DFT results

## otherwise H-passivated (110) surface of Si, band of the wag of SiH2 bonded to two Si (one mode per cell) at the reacting site after the step Si2H6(g) → Si2H5* + H* (at two bonded surface atoms (bare Si and bare Si)), cell area 1.3 nm²
GGA-PBEsol results
remark: the product may have lower forms
harmonic wavenumber: 675 cm-1

## monoclinic HfO2 (P21/c), Si on Hf's site next to Sn on Hf's site, charge 0, C1 symmetry, local vibrational mode: the 2nd highest of 3
PBEsol at r2SCAN's lattice results
remark: its lab check passed, but had no case like this; may lie within the host's longitudinal optical band
harmonic wavenumber: 824 cm-1